compound; symmetry; case; functional; remark; cell volume per atom [Å³ per atom]
Li2CsCl3; Immm; -; BEEF-vdW; -; 25.5
InGa4N3As2; R3m; -; DFT (PBEsol); -; 16.3
Si5C3; R3m; uniaxial strain ε = -2% along [0001]; non-SCC DFTB (tight binding); doubtful: it relaxed to a cell whose proportions differ from the given one's by over 8%; 14.8
HfSn2GeO8; Pmmm; -; r2SCAN+rVV10; -; 11.5